{"formula": "hexagonal TiRhGe", "sg": "P-62m, #189", "xc": "r²SCAN", "electrons per atom (filled shells, Ge 4p)": 3.1, "band centre from the Fermi level (filled shells, Ge 4p) [eV]": -3.84}
{"formula": "cubic antiperovskite Ba3SnN", "xc": "r2SCAN+rVV10", "electrons per atom (filled shells, N 2p)": 4.7, "band centre from the Fermi level (filled shells, N 2p) [eV]": -1.07}
{"formula": "monoclinic ZnRu2(NH3)6Br7", "sg": "P2_1/m, #11", "xc": "r2SCAN+rVV10", "electrons per atom (filled shells, Zn 3d)": 10, "band centre from the valence band top (filled shells, Zn 3d) [eV]": -6.65, "electrons per atom (filled shells, Ru 4d)": 6.8, "band centre from the valence band top (filled shells, Ru 4d) [eV]": -1.64, "electrons per atom (filled shells, N 2p)": 4.2, "band centre from the valence band top (filled shells, N 2p) [eV]": -7.25}
{"formula": "Ag7Te3S", "sg": "Cm", "xc": "r²SCAN", "electrons per atom (filled shells, Ag 4d)": 9.9, "band centre from the Fermi level (filled shells, Ag 4d) [eV]": -4.05, "electrons per atom (filled shells, Te 5s)": 1.9, "band centre from the Fermi level (filled shells, Te 5s) [eV]": -11.33, "electrons per atom (filled shells, Te 5p)": 4.7, "band centre from the Fermi level (filled shells, Te 5p) [eV]": -2.70}